First-principles data

Calculations on Sn on Sb's site in ZnSb2O4 [P42/mbc] (in the growth that favours it most) with r2SCAN with HSE06 band edges yield an E_form (E_F at midgap) of 1.34 eV. With r2SCAN with HSE06 band edges, we obtain for the point defect Ni_Cu in CuSe2Y [C2/m, No. 12] a number of singly occupied orbitals in the +1 charge state of 2, a number of singly occupied orbitals in the 0 charge state of 1 and a number of singly occupied orbitals in the -1 charge state of 0.00.